Simulation summary

## AgBaAs [P-6m2, no. 187]
r2SCAN+rVV10 results
in-plane (ab) hole effective mass: 0.15 mₑ
hole mass parallel to the c-axis: 0.86 mₑ

## AgCu2Sc8 [C2/m, no. 12]
r2SCAN results
Drude plasma frequency: 1.77 eV
RMS Fermi velocity: 2.06 ×10⁵ m/s
figure of merit ρ_0λ: 37.1 ×10⁻¹⁶ Ω m²
smallest principal plasma frequency: 0.81 eV
Drude plasma energy (maximum over directions): 2.67 eV
electrical resistivity times electron mean free path (ρ·λ) for transport along the best axis: 19.0 ×10⁻¹⁶ Ω m²

## GdPdPtIn [P63mc]
r2SCAN results
electric field gradient V_zz at Gd: -8.87 ×10²¹ V/m²
EFG asymmetry (Gd): 0.00
magnitude of the Gd quadrupole coupling constant: 272 MHz
frequency of the uppermost Gd NQR line: 136 MHz
electric field gradient V_zz at Pd: -3.75 ×10²¹ V/m²
EFG asymmetry (Pd): 0.00

## CsSnSe3 [P-1]
GW (G₀W₀@r2SCAN) results
calculated E_g^dir: 2.52 eV
quasiparticle residue at the top of the valence band: 0.75
renormalisation factor Z at the conduction-band minimum: 0.78
bandgap calculated with spin–orbit coupling (SOC): 2.23 eV
calculated smallest same-k valence-to-conduction gap with SOC: 2.49 eV

## Zr3C2N [C2/c, no. 15]
r2SCAN results
E_form: -1.37 eV/atom

## C12H20Ge2O2 [P2_1/c, no. 14]
r2SCAN+rVV10 results
E_form: -0.14 eV/atom

## PdY6Se3S2 [C2/m, no. 12]
r2SCAN results
NN Y–S separation: 2.76 angstrom
NN Y–Pd separation: 2.77 angstrom
NN Y–Se separation: 2.86 angstrom

## Bi12SiO20 [I23]
r2SCAN results
density-of-states mass of conduction electrons: 2.3 mₑ
conduction-band effective DOS at room temperature: 8.5e+19 cm⁻³
spacing of the two lowest CBs: 0.00 eV
m_h*: 1.7 mₑ
DOS effective mass m*_DOS (holes): 3.0 mₑ
valence band effective density of states N_v at room temperature: 1.3e+20 cm⁻³

## ordered LaGa3.5Al0.5 [P-4m2, no. 115]
r2SCAN results
R at λ = 450 nm: 62 %
R at λ = 550 nm: 62 %
R at λ = 633 nm: 63 %
R at λ = 650 nm: 63 %

## GaHf4Ge [I422, no. 97]
r2SCAN results
11 component of the elastic stiffness tensor in Voigt notation: 236 GPa
12 component of the elastic stiffness tensor in Voigt notation: 83.6 GPa
13 component of the elastic stiffness tensor in Voigt notation: 76.6 GPa
33 component of the elastic stiffness tensor in Voigt notation: 261 GPa
44 component of the elastic stiffness tensor in Voigt notation: 109 GPa
66 component of the elastic stiffness tensor in Voigt notation: 78.5 GPa

## Ho2O6S [C2/c, no. 15]
r2SCAN results
density-of-states mass of conduction electrons: 1.2 mₑ
conduction-band effective DOS at room temperature: 3.3e+19 cm⁻³
spacing of the two lowest CBs: 0.37 eV
m_h*: 2.3 mₑ
DOS effective mass m*_DOS (holes): 12 mₑ
valence band effective density of states N_v at room temperature: 1.1e+21 cm⁻³

## InAg2KCl6 [R3, no. 146]
r2SCAN+SOC results
spin splitting of the valence band: 12 meV
valence-band spin-splitting constant: 0.15 eV Å
spin splitting of the conduction band: 0.00 meV

## GaPd4La2Ge3 [P-4m2, no. 115]
r2SCAN results
g(E_F): 0.57 per eV per atom

## YHIBr [R3m, no. 160]
r2SCAN+rVV10 results
electron mass m* in the basal (ab) plane: 1.4 mₑ
electron mass parallel to the c-axis: 0.67 mₑ

## Ta2Nb7 [C2/m]
r2SCAN results
11 component of the elastic stiffness tensor in Voigt notation: 222 GPa
12 component of the elastic stiffness tensor in Voigt notation: 156 GPa
13 component of the elastic stiffness tensor in Voigt notation: 167 GPa
22 component of the elastic stiffness tensor in Voigt notation: 226 GPa
23 component of the elastic stiffness tensor in Voigt notation: 159 GPa
33 component of the elastic stiffness tensor in Voigt notation: 219 GPa

## Ag4In3 [I4/mmm]
r2SCAN results
ρ × λ (worst axis): 15.4 ×10⁻¹⁶ Ω m²

## NbOBr2Cl [C2, no. 5]
r2SCAN+rVV10 results
electron mass 3° off the ab-plane normal: 4.5 mₑ
m_e* at 3° from a: 7.6 mₑ
m_e* along b: 8.1 mₑ

## Sr5Ge3 [I4/mcm, no. 140]
r2SCAN results
R at λ = 450 nm: 51 %
R at λ = 550 nm: 47 %
R at λ = 633 nm: 41 %
R at λ = 650 nm: 39 %

## Cs2PtPo2 [Immm]
HSE06 results
calculated band-gap energy: 1.32 eV

## SnAlPd5 [P4/mmm, no. 123]
r2SCAN results
DOS at E_F with SOC: 0.31 per eV per atom

## HgRb2F8 [C2/m, no. 12]
r2SCAN results
V/N: 18.5 Å^3/atom

## C11H8FeN4O7 [P-1]
r2SCAN+rVV10 results
24 component of the elastic stiffness tensor in Voigt notation: -3.4 GPa
25 component of the elastic stiffness tensor in Voigt notation: 7.3 GPa
26 component of the elastic stiffness tensor in Voigt notation: -4.2 GPa
34 component of the elastic stiffness tensor in Voigt notation: 0.3 GPa
35 component of the elastic stiffness tensor in Voigt notation: 11.3 GPa
36 component of the elastic stiffness tensor in Voigt notation: 1.2 GPa

## Ni14MnSb [P4/mmm, no. 123]
r2SCAN results
magnetization: 0.79 T
spin polarization at E_F: -72 %

## Ag5Cu3 [P4mm, no. 99]
r2SCAN results
unscreened Drude plasma energy: 8.54 eV
lowest principal unscreened plasma frequency: 8.11 eV
Q_LSP (−ε′/ε″) at 633 nm: 4.6
solar-weighted absorptance of an optically thick sample: 14 %
fraction of daylight transmitted by a 10-nm-thick film: 52 %
width of the hyperbolic frequency range: 0.00 eV

## SrV2P4O14 [P-1, no. 2]
r2SCAN+U results
Curie–Weiss θ: 8.0 K

## LiFeP [P4/nmm]
r2SCAN results
interband imaginary permittivity ε″ at 0.5 eV: 9.0
interband imaginary permittivity ε″ at 0.75 eV: 8.2
interband imaginary permittivity ε″ at 1 eV: 11
interband imaginary permittivity ε″ at 1.25 eV: 17
interband imaginary permittivity ε″ at 1.5 eV: 19
interband imaginary permittivity ε″ at 2 eV: 15

## PuKP2S7 [P2_1/c, no. 14]
r2SCAN results
11 component of the elastic stiffness tensor in Voigt notation: 34.2 GPa
12 component of the elastic stiffness tensor in Voigt notation: 14.0 GPa
13 component of the elastic stiffness tensor in Voigt notation: 11.4 GPa
22 component of the elastic stiffness tensor in Voigt notation: 34.4 GPa
23 component of the elastic stiffness tensor in Voigt notation: 15.7 GPa
33 component of the elastic stiffness tensor in Voigt notation: 64.9 GPa

## Cr3V [Cmcm, no. 63]
r2SCAN results
electric field gradient V_zz at V: 0.21 ×10²¹ V/m²
EFG asymmetry (V): 0.46
magnitude of the V quadrupole coupling constant: 0.260 MHz
frequency of the uppermost V NQR line: 0.055 MHz

## BiInS3 [Ama2]
r2SCAN+rVV10 results
remark: elastically unstable
theoretical density: 5.55 g/cm³

## LiInC2N4 [Pbcn, no. 60]
r2SCAN results
indium 5s occupation number per atom: 0.6
In 5s-band center vs. VBM (occupied states): -6.70 eV
indium 5p occupation number per atom: 0.9
In 5p-band center vs. VBM (occupied states): -5.49 eV
carbon 2p occupation number per atom: 1.9
C 2p-band center vs. VBM (occupied states): -4.81 eV

## Li2HfI6 [R-3]
r2SCAN+rVV10 results
average atomic basin volume of lithium from Bader analysis: 4.1 Å³
average atomic basin volume of hafnium from Bader analysis: 14.0 Å³
average atomic basin volume of iodine from Bader analysis: 47.0 Å³

## Sr2NiPt4Ge3 [P-4m2]
r2SCAN results
V/N: 19.2 Å^3/atom